SevenNet-0 (machine-learned potential) run on Hf₂Nb₂CrN₅ in R3m, -4.5% isotropic strain within the (0001) plane finished: volume per atom = 10.8 Å3/atom